monoclinic hafnia (P2₁/c, no. 14), substitutional technetium on the hafnium site, charge +1, spin 1, about C1 symmetry, nucleus: Hf with 7 O at 2.03 to 2.24 Å, 3.41 Å from the atom with the most spin
functional: r²SCAN on HSE06 geometries
N↑ − N↓ in the atom's Voronoi cell: 0.004 electrons